First-principles data

1. TiAl<sub>3</sub>, thin film exposing the (111) face, about 9 Å thick, with Rh for the outermost Al: DFT (PBEsol) average nearest-neighbor distance 2.564 Å, z<sub>max</sub> − z<sub>min</sub> of the atomic positions 6.877 Å, distance from a substituted site to the nearest host atom in the film 2.529 Å
2. Ta2Co3Sn (P63/mmc), (10-10) surface, 12.9 Å film: DFT (r2SCAN) average nearest-neighbor distance 2.440 Å, geometric slab thickness excluding atomic radii 11.68 Å, minimum nearest-neighbour distance 2.116 Å
3. KLiZnTe<sub>2</sub> (100) surface (I-4m2, tetragonal), 8.7 Å film: DFT (r2SCAN) average nearest-neighbor distance 2.786 Å, geometric slab thickness excluding atomic radii 9.985 Å, minimum nearest-neighbour distance 2.566 Å
4. BaPtAl<sub>2</sub> (11-20) surface (R3m, rhombohedral), 6.5 Å film: DFT (r2SCAN) average nearest-neighbor distance 2.699 Å, geometric slab thickness excluding atomic radii 5.427 Å, minimum nearest-neighbour distance 2.469 Å
5. L12 Pd<sub>3</sub>Sn (311) surface, 7.2 Å film: DFT (PBEsol) average nearest-neighbor distance 2.662 Å, geometric slab thickness excluding atomic radii 5.759 Å, minimum nearest-neighbour distance 2.639 Å
6. Cs<sub>2</sub>NaCrF<sub>6</sub> (110) surface (Fm-3m, cubic), 9.2 Å film: hybrid DFT (HSE06) average nearest-neighbor distance 2.157 Å, geometric slab thickness excluding atomic radii 8.682 Å, minimum nearest-neighbour distance 1.863 Å
7. Hf<sub>4</sub>C<sub>2</sub>AsTe (11-20) surface (P-6m2, hexagonal), 5.1 Å film: DFT (r2SCAN) average nearest-neighbor distance 2.357 Å, geometric slab thickness excluding atomic radii 4.676 Å, minimum nearest-neighbour distance 2.165 Å
8. AmOCl (P4/nmm), (100) surface, 5.9 Å film: DFT (PBEsol) average nearest-neighbor distance 2.458 Å, geometric slab thickness excluding atomic radii 3.986 Å, minimum nearest-neighbour distance 2.189 Å